When Fddd Sc2Se3(001) on Fm-3m SnTe(110) is calculated with r2SCAN+rVV10, the work of separation per unit area is 0.48 J/m², the minimum distance across the interface d_min is 2.97 angstrom and the interfacial dipole is 0.30 eV.